DFT results

DFT-r2SCAN predicts that hafnium zirconate (HfZrO4) (P21/c) has an E_form of -3.72 eV atom⁻¹. DFT-PBEsol predicts that Sr2Y5As4 (P-3m1) (remark: metallic, and in good metals electrons carry most of the heat) has a mean sound velocity (Debye average) of 1.99 km s⁻¹, a maximum speed of sound in any direction of 4.23 km s⁻¹, a minimum acoustic velocity v_min over all propagation directions of 1.16 km s⁻¹, a polycrystalline acoustic impedance of 16.9 MRayl and a Cahill minimum thermal conductivity κ_min at room temperature of 0.41 W/m-K. r²SCAN+rVV10, for the best-conducting or the mean polarisation gives Ti2O3F (Pnnm) a lowest plasmon excitation energy (polarization-averaged or polarized along the best-conducting direction) of 1.86 eV. phonons alone in PBEsol, at 300 K predicts that YPtP (P-6m2) has an electron mean free path at room temperature of 6.3 nm.